TM predicts that TiRu3 in I4/mmm has a density of states within about 0.2 eV of the Fermi level of 1.239 states/eV per atom and a mean Fermi velocity of 3.319 10⁵ m/s.
MS0 predicts that SrPdAl in P-62m, no. 189 has a density of states within about 0.2 eV of the Fermi level of 0.540 states/eV per atom.
LDA predicts that Y4AlS3 in I4/mmm, no. 139 has a density of states within about 0.2 eV of the Fermi level of 0.298 states/eV per atom.
PBEsol gives LaNi2Sb2 in I4/mmm a density of states within about 0.2 eV of the Fermi level of 0.400 states/eV per atom.
mTASK gives CoAu4Cu3 in P3m1 a density of states within about 0.2 eV of the Fermi level of 0.369 states/eV per atom, a spin polarisation near the Fermi level of -31.54 % and a largest spin moment on one atom of 2.158 μB.
r2SCAN gives HfPo in Fm-3m, no. 225 a density of states within about 0.2 eV of the Fermi level of 1.040 states/eV per atom and an energy relative to the NiAs type structure of 451.3 meV/atom.
mBEEF predicts that La2Au3Al4Ge in P-4m2, no. 115 has a density of states within about 0.2 eV of the Fermi level of 0.379 states/eV per atom.
PBEsol gives Ca3PdCu in P21/m a density of states within about 0.2 eV of the Fermi level of 0.465 states/eV per atom.
r2SCAN predicts that InB3P3As in Cm (at 6 GPa) has a density of states within about 0.2 eV of the Fermi level of 0.036 states/eV per atom.
LDA gives PtWSe4 in C2/m, no. 12 a density of states within about 0.2 eV of the Fermi level of 0.511 states/eV per atom.
OFR2 predicts that ScHfP2 in P4/mmm, no. 123 has a density of states within about 0.2 eV of the Fermi level of 0.316 states/eV per atom and a mean Fermi velocity of 7.595 10⁵ m/s.
r2SCAN predicts that CsBe4Sb3 in P4/mmm (on the lattice of CsBe4As3) has a density of states within about 0.2 eV of the Fermi level of 0.048 states/eV per atom, a shear modulus (Hill average) of 34.87 GPa, a Young's modulus (Hill average) of 92.65 GPa, an elastic constant C11 of 151.4 GPa, an elastic constant C12 of 49.24 GPa and an elastic constant C13 of 72.39 GPa.
WC predicts that CoPtNi2 in I-4m2, no. 119 has a density of states within about 0.2 eV of the Fermi level of 1.280 states/eV per atom, a mean Fermi velocity of 2.603 10⁵ m/s, a spin polarisation near the Fermi level of -66.25 % and a largest spin moment on one atom of 1.826 μB.
optB86b-vdW gives OsRuFe2P4 in Pm, no. 6 a density of states within about 0.2 eV of the Fermi level of 0.462 states/eV per atom, a spin polarisation near the Fermi level of -29.67 % and a largest spin moment on one atom of 0.228 μB.
r2SCAN gives MnFe5PtCo in Amm2, no. 38 (pressurized to 5 GPa) a density of states within about 0.2 eV of the Fermi level of 0.397 states/eV per atom, a spin polarisation near the Fermi level of -20.66 % and a largest spin moment on one atom of 3.187 μB.
optB86b-vdW gives ThFe2Si2 in I4/mmm, no. 139 (-3.6% uniaxial deformation along [100], cell otherwise fixed) a density of states within about 0.2 eV of the Fermi level of 0.622 states/eV per atom.
HSE12s predicts that Mg3RuPd2Si3 in P-62m has a density of states within about 0.2 eV of the Fermi level of 0.358 states/eV per atom.
LDA predicts that Bi3Se4 in R-3m, no. 166 has a density of states within about 0.2 eV of the Fermi level of 0.388 states/eV per atom.
MS2 predicts that Rh3CuAl4 in Pmmm has a density of states within about 0.2 eV of the Fermi level of 0.401 states/eV per atom.
HSE06 predicts that Hf4Zr2CoBi2 in Amm2, no. 38 has a density of states within about 0.2 eV of the Fermi level of 0.459 states/eV per atom.
r2SCAN gives PdIn3 in Pmmn, no. 59 (constrained to the PdSn3 lattice) (remark: doubtful: the k-mesh, or the interpolation on it, may be too coarse) a density of states within about 0.2 eV of the Fermi level of 0.398 states/eV per atom.
PBEsol gives CoRuAl in I4mm, no. 107 a density of states within about 0.2 eV of the Fermi level of 0.834 states/eV per atom, a mean Fermi velocity of 2.745 10⁵ m/s, a spin polarisation near the Fermi level of 4.74 %, a shear modulus (Hill average) of 105.5 GPa, a Young's modulus (Hill average) of 271.9 GPa and an elastic constant C11 of 315.9 GPa.
r2SCAN gives UFeGa in P-62m (+1.6% uniaxial strain along [0001]) (remark: doubtful) a density of states within about 0.2 eV of the Fermi level of 1.250 states/eV per atom, a spin polarisation near the Fermi level of 48.36 % and a largest spin moment on one atom of 2.070 μB.
PBEsol gives In3SiN in Cmcm, no. 63 a density of states within about 0.2 eV of the Fermi level of 0.394 states/eV per atom.